DFT results

With r2SCAN, we obtain for rhombohedral Al5AsSb4 (R3m, no. 160) (under 1.5 GPa pressure) a lowest q = 0 optical phonon frequency ν_opt (minus sign if imaginary) of 40.27 cm-1, an isotropic average of the lattice thermal conductivity tensor at 300 K of 37.49 W/(m·K), a phonon thermal conductivity perpendicular to the c-axis at 300 K of 41.44 W/(m·K) and a directionally averaged lattice thermal conductivity at 300 K without isotope scattering of 38.31 W/(m·K).